Compound, Symmetry, Method, Result
GaIn3P2As2, "Pmm2, no. 25", r²SCAN, theoretical band-gap energy 0.60 eV
Cd3ZnBe2Se6, "P1, no. 1", SevenNet-0+D3(BJ) (machine-learned potential), GH 19.62 GPa; Hill-averaged Young's modulus 53.01 GPa; Hill-averaged Poisson ratio 0.351; longitudinal sound velocity vl (polycrystalline) 3.997 km/s; polycrystalline transverse sound velocity 1.917 km/s; θD from elastic constants 225.1 K